[r2SCAN meta-GGA] InGaZnO₄ in the amorphous phase, Ga atom (with a share of the trapped electrons; neighbours O at 1.84, 1.87, 1.90 and 1.91 Å; nearest metal In at 3.07 Å; 2.26 Å from the defect) at an O vacancy (charge 0; the missing O was bonded to 1 In, 1 Ga and 1 Zn; nearest metals In at 1.8 Å, Zn at 1.9 Å, Ga at 2.3 Å, In at 2.9 Å and In at 3.5 Å) (remark: a learned potential made the glass): increase in s-electron count within the atomic sphere relative to the same atom without the defect = 0.05